DFT results

compound, case, functional, net p spin on the atom (in its PAW sphere) [electrons]
corundum (aluminum oxide), "Ga-on-Al substitution next to a Mg-on-Al substitution, charge 0, spin 1/2, about C1 symmetry, nucleus: O with 3 Al at 1.86 to 1.95 Å and 1 Ga at 2.08 Å, 2.54 Å from the atom with the most spin", hybrid DFT (HSE06), 0.045